Simulation summary

Within PBEsol, orthorhombic Ru<sub>2</sub>GeSi (Pmn2<sub>1</sub>) is found to have a lowest ω<sub>opt</sub>(Γ) (< 0 if imaginary) of 122.6 1/cm.

Within SevenNet-l3i5 (machine-learned potential), orthorhombic intermetallic Fe<sub>2</sub>CoCu (Pmmm) is found to have a lowest ω<sub>opt</sub>(Γ) (< 0 if imaginary) of 77.82 1/cm.